Simulation summary

## tetragonal WSi2 (space group I4/mmm), Sn substituting for Si, under +2% of biaxial strain in the (001) plane, 10% Sn
PBEsol results
density of states within about 0.4 eV of the Fermi level: 0.139 states/eV per atom

## L12 AlCu3 (space group Pm-3m)
PBEsol results
density of states within about 0.4 eV of the Fermi level: 0.299 states/eV per atom
Drude plasma energy (mean over directions): 8.888 eV
resistivity times mean free path, ρλ (mean over directions): 6.998 10⁻¹⁶ Ω m²